Within RPBE//r²SCAN+rVV10, the reaction O-Zr(NMe2)3* + H2O → O-Zr(NMe2)2(OH)* + HNMe2 (co-reactant's ligand exchange; following O-H* + Zr(NMe2)4 → O-Zr(NMe2)3* + HNMe2; the grafted Zr is bonded to one O and one OH of the surface) on α-cristobalite SiO2(101) with 4.9 single silanols per nm² (1.63 nm² cell) (remark: r2SCAN+rVV10 missed its lab check on barriers; a barrierless path may exist; a lower path may exist; other bonds change too; the starting surface has a lower form) is found to have a forward barrier from the beginning of the reaction path of 0.15 eV, a ΔETS with reactants at infinite separation as reference of -0.33 eV and a backward barrier from the adsorbed products of 0.58 eV.